| compound | space group | case | functional | result |
|---|---|---|---|---|
| orthorhombic Cd2HgF6 | Immm, #71 | -1% isotropic strain within the (100) plane | DFT (LDA) | first-shell Cd bond distance (max.) 2.317 angstrom; strain along the (100) plane normal 1.333 % |
| orthorhombic CdHg2Te3 | Imm2, #44 | - | DFT (PBEsol) | first-shell Cd bond distance (max.) 2.815 angstrom |
| orthorhombic CdIn2O4 | Imma, #74 | - | DFT (PBEsol) | first-shell Cd bond distance (max.) 2.326 angstrom |
| monoclinic Mg2CdZn3O6 | Cm, #8 | under uniaxial strain of -2.25% in the [001] direction | DFT (r2SCAN) | first-shell Cd bond distance (max.) 2.173 angstrom; mean transverse strain ε_trans 0.840 % |
| monoclinic Be3CdO4 | Pm, #6 | +3% isotropic strain within the (001) plane | DFT (PBEsol) | first-shell Cd bond distance (max.) 2.187 angstrom; strain along the (001) plane normal -2.504 % |
| monoclinic BeCd2ZnSe4 | Pm, #6 | -0.75% isotropic strain within the (100) plane | DFT (PBE) | first-shell Cd bond distance (max.) 2.648 angstrom; strain along the (100) plane normal 0.450 % |
| orthorhombic CdSbSnBr | Pmmn, #59 | - | DFT (PBEsol) | first-shell Cd bond distance (max.) 2.990 angstrom |
| Au3Cd2 | C2/m | -1% uniaxial strain along [010] | DFT (PBEsol) | first-shell Cd bond distance (max.) 3.024 angstrom; mean transverse strain ε_trans 0.519 % |
| monoclinic CdZn3SO3 | Pm, #6 | +0.75% isotropic strain within the (001) plane | DFT (PBEsol) | first-shell Cd bond distance (max.) 2.563 angstrom; strain along the (001) plane normal -0.774 % |
| orthorhombic CdZn9 | Amm2, #38 | at 2.5 gigapascals | DFT (r2SCAN) | first-shell Cd bond distance (max.) 2.940 angstrom; ΔV/V_0 -2.687 % |
| Pb3CdS4 | Pmmm | +2% biaxial strain in the (001) plane | DFT (r2SCAN) | first-shell Cd bond distance (max.) 3.003 angstrom; strain along the (001) plane normal -1.512 % |
| monoclinic Mg3CdHgSSe4 | Pm, #6 | +2.4% isotropic strain within the (001) plane | DFT (PBEsol) | first-shell Cd bond distance (max.) 2.658 angstrom; strain along the (001) plane normal -2.117 % |
| orthorhombic Mg2NiCd2Zn | F222, #22 | under uniaxial strain of +1% in the [100] direction | DFT (r2SCAN) | first-shell Cd bond distance (max.) 3.527 angstrom; mean transverse strain ε_trans -0.322 % |
| orthorhombic CdMgZn2Te4 | Pmm2, #25 | under uniaxial strain of +1.5% in the [010] direction | DFT (PBE) | first-shell Cd bond distance (max.) 2.854 angstrom; mean transverse strain ε_trans -0.440 % |
| monoclinic CdCo2O3 | C2/m, #12 | +2% isotropic strain within the (001) plane | DFT (PBE) | first-shell Cd bond distance (max.) 2.384 angstrom; strain along the (001) plane normal -2.272 % |
| orthorhombic Pt3Cd3In2 | Pmm2, #25 | under uniaxial strain of -1% in the [010] direction | DFT (PBE) | first-shell Cd bond distance (max.) 3.192 angstrom; mean transverse strain ε_trans 0.390 % |
| orthorhombic CdGeAs2 | Aem2, #39 | - | DFT (r2SCAN) | first-shell Cd bond distance (max.) 2.690 angstrom |
| monoclinic Cd4SSeTe2 | Pm, #6 | +2.4% isotropic strain within the (001) plane | DFT (PBEsol) | first-shell Cd bond distance (max.) 2.855 angstrom; strain along the (001) plane normal -2.572 % |
| orthorhombic Cd3PSb | Pmm2, #25 | - | DFT (PBEsol) | first-shell Cd bond distance (max.) 3.510 angstrom |
| orthorhombic Cd5Al3 | Amm2, #38 | -0.5% isotropic strain within the (001) plane | DFT (PBEsol) | first-shell Cd bond distance (max.) 3.169 angstrom; strain along the (001) plane normal 0.496 % |
| Cd2ZnCl6 | C2/m | +1.6% biaxial strain in the (010) plane | PBE+D3(BJ) | first-shell Cd bond distance (max.) 2.692 angstrom; strain along the (010) plane normal -0.898 % |
| monoclinic MgCd2Se3 | P21, #4 | under uniaxial strain of +1% in the [010] direction | DFT (r2SCAN) | first-shell Cd bond distance (max.) 2.664 angstrom; mean transverse strain ε_trans -0.349 % |
| orthorhombic CdSnO3 | Pnma, #62 | - | DFT (r2SCAN) | first-shell Cd bond distance (max.) 2.835 angstrom |
| thortveitite-type Cd2As2O7 | - | under uniaxial strain of -2.4% in the [001] direction | DFT (PBEsol) | first-shell Cd bond distance (max.) 2.342 angstrom; mean transverse strain ε_trans 0.993 % |
| orthorhombic CdZn3S2Te2 | Cmm2, #35 | +1% isotropic strain within the (010) plane | DFT (r2SCAN) | first-shell Cd bond distance (max.) 2.766 angstrom; strain along the (010) plane normal -0.708 % |
| NbCd | Pmma | +0.5% biaxial strain in the (001) plane | DFT (r2SCAN) | first-shell Cd bond distance (max.) 3.153 angstrom; strain along the (001) plane normal -0.397 % |